Computed values

Calculations on an O atom (bonded to 1 In, 1 Ga and 2 Zn; 3.22 Å from the defect) at an O vacancy (charge +2; the missing O was bonded to 2 Ga and 1 Zn; nearest metals Ga at 2.3 Å, Zn at 2.6 Å, Ga at 3.0 Å, Ga at 3.4 Å and Zn at 3.4 Å) in amorphous InGaZnO4 with HSE06 on r2SCAN geometries (remark: such values missed their lab check; a learned potential made the glass) yield a ¹⁷O C_Q of 3.49 MHz.